Calculated properties

crystal; space group; case; theory; E_vac − E_F [eV]
SeTeW; C2/m, #12; 2D form, 2 monolayers; vdW-DF; 4.8